DFT results

With HSE06, we obtain for interstitial Ar in wurtzite ZnO (P63mc) (remark: a lower state may be missing; the carriers may be the host's own; the host's gap may be too narrow; this method missed its lab check) a donor level (+1/0) above E_v of 0.64 eV and a donor level (+1/0) below E_c of 1.91 eV.
Calculations on the etch step *Ga + *OH + HF(g) + H2O(g) → *Ga-F + H2O(g) + H2O(g) (HF turning OH into H2O, with H2O as the proton's relay) on GaAs(110), with one OH on each top Ga and one H on each top As (cell area 1.35 nm²) with rev-vdW-DF2//r²SCAN+rVV10 (remark: not checked against measurements; the surface is metastable, as it has a lower form) yield an E_ads of both molecules together before reaction (negative if bound) of -1.31 eV, a ΔE_rxn (separated reactants → separated products) of -0.20 eV, a reaction energy from the separated reactants to the separated products, at the best site found of -0.38 eV and an energy of the adsorbed product state with respect to the separated reactants of -1.51 eV.
With rev-vdW-DF2, we obtain for solid Hf(acac)3(OiPr) (molecular crystal, space group Pna21, 4 formula units per primitive cell, hypothetical packing copied from the Zr analogue) a mean Hf-O bond length of 2.139 Å, a shortest intermolecular C···H distance of 2.71 Å, a shortest intermolecular O···H distance of 2.48 Å, a shortest H···H contact between neighboring molecules of 2.29 Å and a shortest intermolecular Hf···C distance of 4.19 Å.
Calculations on gaseous Ir(C4H6) (name: (butadiene)iridium) with binary-encounter-Bethe (BEB) theory on Hartree-Fock orbitals with an ωB97M-V threshold (remark: not checked against measurements; Hartree-Fock's electronic state may differ from DFT's) yield a Maxwellian electron-impact ionization rate coefficient at T_e = 2 eV of 1.3e-15 m³/s, a Maxwellian electron-impact ionization rate coefficient at T_e = 3 eV of 6.5e-15 m³/s, a Maxwellian electron-impact ionization rate coefficient at T_e = 5 eV of 3.1e-14 m³/s and a Maxwellian electron-impact ionization rate coefficient at T_e = 10 eV of 1.3e-13 m³/s.
With r2SCAN, we obtain for an O atom (of a hydroxyl; neighbours In at 2.10 Å (which has 6 O), Zn at 2.15 Å (5 O), In at 2.38 Å (5 O); H at 1.003 Å; 1.0 Å from the defect) at an O vacancy holding two H (charge +2; as one H on metal and a hydroxyl; the missing O was bonded to 2 In and 2 Zn; nearest metals In at 2.2 Å, In at 2.6 Å, Zn at 2.7 Å, Zn at 3.0 Å and In at 3.8 Å) in amorphous In-Ga-Zn-O (In:Ga:Zn = 2:1:2) (remark: not checked against measurements; a learned potential made the glass; the structure isn't a minimum in HSE06; without the cell's charged background, about 0.2 eV higher per unit of positive charge; with the core hole its sign may differ) an O 1s XPS binding energy shift (initial-state approximation) referenced to the mean of all O sites in the defect-free film of 0.50 eV and an O 1s binding energy shift without final-state effects, relative to the same atom in the absence of the defect of 0.92 eV.
Calculations on Cl-precovered Rh(111) (4.0 Cl per nm²) with adsorbed H2 (A = 1.01 nm²) with rev-vdW-DF2 (remark: this method missed its lab check on clean surfaces) yield an adsorption energy, with more negative values meaning stronger binding of -0.34 eV.
Calculations on rs-GaN doped with 6.25 cat.% Ca and compensated by V_N on 2.08% of the N sites (relaxed lattice parameters and positions (zero stress), one Ga45Ca3N47 SQS, no configurational averaging) with r²SCAN+rVV10 yield an effective coordination number of Ga of 5.2, an average bond distance of Ga to its bonded neighbors of 2.075 Å, an effective coordination number of Ca of 5.9, an average bond distance of Ca to its bonded neighbors of 2.346 Å, an effective coordination number of N of 5.2 and an average bond distance of N to its bonded neighbors of 2.082 Å.
Calculations on the reactant complex of the gas-phase reaction Hf(CH3O)3Cp + SiH(OSiH3)3 → Hf(Si(OSiH3)3)(CH3O)2Cp + CH3OH (singlet; second reactant: a molecular model of a hydride; surface modeled: silica) with ωB97M-V//ωB97X-D3(BJ) (remark: not checked against measurements) yield a ΔH_298 with respect to the isolated reactants of -58.4 kJ mol⁻¹.
With PBE0-D3(BJ) on r²SCAN+rVV10 geometries, we obtain for vitreous Sc2O3 (from 5 simulation cells, each containing 105 atoms) (remark: a learned potential made the glass) a calculated median Γ-point band gap including tail states of 6.22 eV.
Calculations on a vacancy of O at the 180° domain wall on (010) in polar orthorhombic (Pca21) Hf0.5Zr0.5O2 (with the tetragonal pattern kept and the polar layers in register, cations ordered in planes that alternate along c, charge +2, defect at (0.25, 0.75, 0.25) of the non-polar parent's cell, 3-fold O site, one defect per 53 Å² of wall, wall moving with oxygen staying in its cation tetrahedron) with HSE06 on r²SCAN+rVV10 geometries (remark: not checked against measurements; the wall slides freely from some places; uncorrected for its images' field, which can attract the wall) yield an overall activation energy for the domain wall to cross the defect, easier direction of 0.636 eV and a largest overall uphill energy for the domain wall to get past the defect, harder of the two directions of 0.637 eV.
Calculations on the lead niobium sulfide PbNb3S6 (#193) (geometry optimized at the r²SCAN level) with r²SCAN + spin-orbit coupling + Boltzmann transport with a constant mean free path (remark: the same calculation in r2SCAN missed its lab check; so anisotropic that a polycrystal's value can lie far from the mean; numerically unsure, as it hardly conducts in one direction) yield a low-field ordinary Hall constant at 295 K for a field applied along the a direction (positive if hole-like) of 8.82 ×10⁻¹⁰ m³/C, an ordinary Hall resistivity per unit field ρ_H/B at 295 K for weak B along c (negative for electron-like conduction) of 16.5 ×10⁻¹⁰ m³/C and a direction-averaged ordinary low-field Hall coefficient R_H at 295 K (negative for electrons) of 11.4 ×10⁻¹⁰ m³/C.
Calculations on the reaction AlH(Me-amd)* → Al(Me-amd)* + H* on Al/Rh-terminated RhAl(110) (Me-amd: N,N'-dimethylacetamidinate) with harmonic transition-state theory on RPBE//rev-vdW-DF2 yield a base-10 logarithm of the forward reaction rate constant in s⁻¹ at 200 °C of 12.9, a base-10 logarithm of the forward reaction rate constant in s⁻¹ at 300 °C of 12.9, a base-10 logarithm of the forward reaction rate constant in s⁻¹ at 400 °C of 13.0 and a lg(k_rev/s⁻¹) at 300 °C, site-normalised, unit coverages of 12.6.
Calculations on a vacancy on O's site in α-BeO (defect charge q = 0, n_def = 1 × 10^20 cm^-3, orientation-averaged) with PBEsol (partly with r²SCAN force constants) + T-matrix and Boltzmann transport (remark: the same calculation in r2SCAN missed its lab check; a lower structure may have been missed; this charge state may not be the stable one) yield a κ_L reduction at 300 K of 34 % and an additional thermal resistivity at 300 K of 1.4 m K/kW.
Calculations on tungsten substituting for tin in tetragonal rutile O2Sn (net spin moment: 0 μB for charge +2, 1 μB for charge +1) with HSE06 (remark: such energies were too low in their lab check) yield an E_opt (vertical), electron photoionization to the conduction band from charge +1 of 1.71 eV and a classical (Franck-Condon) emission energy for radiative hole capture at charge +1 of 1.16 eV.
With r²SCAN+rVV10, we obtain for SiH3(NSi2H6) adsorbed on a full inhibitor layer of (dimethylamino)trimethylsilane (bound by SiMe3(NMe2) → SiC5H14N* + ½ H2; 2.0 per nm²), less one molecule per cell, on bare W(110) (1.48 nm² cell) (remark: not checked against measurements) a molecular adsorption energy (negative if bound) of -6.86 eV.
With LDA, we obtain for a (001)-stacked superlattice of perovskite-structured SrTiO3 and BaTiO3 (3 and 1 cation planes in turn, stress-free, space group Pc, pseudocubic axes a ≤ b, single domain at 0 K and fixed strain) (remark: the same calculation in r2SCAN+rVV10 missed its lab check; a very soft mode makes the permittivity uncertain normal to the layers; functionals disagree over twofold along one direction; the cell is polar, so this may be a frozen ferroelectric's response; its symmetry isn't settled; omits the quantum motion that keeps real SrTiO3 non-polar) a lowest principal static dielectric constant of 250, an intermediate principal static dielectric constant of 402 and a static dielectric constant ε_s (largest principal component) of 650.
With r2SCAN, we obtain for an O atom (bonded to 3 Ga; 3.65 Å from the defect) at an O vacancy (charge +2; the missing O was bonded to 1 In and 2 Ga; nearest metals Ga at 2.1 Å, In at 2.1 Å, Ga at 2.2 Å, Ga at 2.6 Å and Ga at 3.4 Å) in amorphous In-Ga oxide (In:Ga = 1:2) (remark: not checked against measurements; a learned potential made the glass; includes a lasting rearrangement of the glass; without the cell's charged background, about 0.2 eV higher per unit of positive charge; with the core hole its sign may differ) an O 1s XPS binding energy shift (initial-state approximation) referenced to the mean of all O sites in the defect-free film of 0.48 eV and an O 1s binding energy shift without final-state effects, relative to the same atom in the absence of the defect of 0.02 eV.
Calculations on the etch step (*CH2)(*O)2SiF + H2O(g) → (*CH2)(*O)SiF(OH) + *OH (H2O breaking the Si-O back bond; CH2 in place of one of the site's O neighbours) on hydroxylated (101) face of α-cristobalite (SiO2) bearing 4.9 Q³ silanols per nm² (in-plane cell area of 1.63 nm²) with HSE06-D3(BJ)//r²SCAN+rVV10 (remark: r2SCAN+rVV10 missed its lab check on barriers; a higher saddle may lie on the way) yield a reaction barrier measured from the adsorbed initial state of 1.76 eV, an E_TS (relative to separated reactants) of 1.14 eV and a ΔE‡_rev of 1.14 eV.
Calculations on LuTe3 (Cmcm) (r2SCAN structure, axes a < c < b) with LAK + Boltzmann transport with a constant mean free path (remark: the same calculation in r2SCAN missed its lab check; without dispersion, so weakly bound layers or chains may lie too far apart; so anisotropic that a polycrystal's value can lie far from the mean; numerically unsure, as it hardly conducts in one direction) yield a low-field ordinary Hall constant at 295 K for a field applied along the a direction (positive if hole-like) of -1.56 ×10⁻¹⁰ m³/C, an ordinary R_H at 295 K (H ∥ b, low-field limit, negative if electron-like) of 0.021 ×10⁻¹⁰ m³/C, an ordinary Hall resistivity per unit field ρ_H/B at 295 K for weak B along c (negative for electron-like conduction) of -8.78 ×10⁻¹⁰ m³/C and a direction-averaged ordinary low-field Hall coefficient R_H at 295 K (negative for electrons) of -3.44 ×10⁻¹⁰ m³/C.
Calculations on the reaction HCOF(g) → CHF(g) + O(g) with B2GP-PLYP-D3(BJ)//ωB97X-D3(BJ) (remark: not checked against measurements) yield a 0 K bond dissociation energy of 8.00 eV.
With PBEsol ΔSCF on r²SCAN geometries, we obtain for a Ti atom (bonded to 3 N at 2.05 to 2.10 Å, 1 O at 2.31 Å and 1 Zr at 3.46 Å; in the electrode's outer plane that the polarization points towards) in a stack of TiN(111)/o-Hf0.5Zr0.5O2/TiN(111) capacitor (remark: atoms' shifts narrowly missed their lab check; one small model of the interface; the stack's own moments are left out) a Ti 2p3/2 CEBE (zero at E_F, scale calibrated to one measured line) of 454.95 eV, a Ti 2p core-level shift relative to the mean binding energy inside the electrode of -0.61 eV, an initial-state Ti 2p binding-energy shift with respect to the average line position in the electrode interior of -0.62 eV and a Ti 2p ΔBE (screening contribution, vs. electrode-interior average) of 0.01 eV.
With ωB97M-V//ωB97X-D3(BJ), we obtain for the gas-phase dissociation AlH3(AsH3)⁻ (in loosely held pieces) → AlH2(AsH3)⁻ + H (remark: not checked against measurements) an energy change on dissociation at 0 K of 3.28 eV.
With transition-state theory on rev-vdW-DF2//r²SCAN+rVV10, we obtain for the reaction Hf(NEtMe)4 → Hf(NEtMe)3* + NEtMe* (Hf(NEtMe)4 = tetrakis(ethylmethylamido)hafnium) at a full inhibitor layer of butanal (bound by butanal → C4H7O* + ½ H2; 3.8 per nm²), less one molecule per cell, on pristine Ru(0001) (surface cell area 1.57 nm², p = 10 Pa) (remark: not checked against measurements; the product can fall back, so it assumes a further step that takes 1 s; with estimated vibrations) a log₁₀ of the net reaction rate per surface site (s⁻¹) at 150 °C, side reactions ignored of -13.8, a log₁₀ of the net reaction rate per surface site (s⁻¹) at 250 °C, side reactions ignored of -12.5 and a log₁₀ of the net reaction rate per surface site (s⁻¹) at 350 °C, side reactions ignored of -11.9.
Calculations on F on O's site in amorphous In-Ga oxide (In:Ga = 1:1) (at an O site originally bonded to Ga at 1.90 Å, Ga at 1.92 Å, In at 2.24 Å) with HISS (remark: a learned potential made the glass; not checked against measurements; one site in one model; may include the glass's own relaxation) yield a transition level (+1/-1) below E_c of -0.29 eV.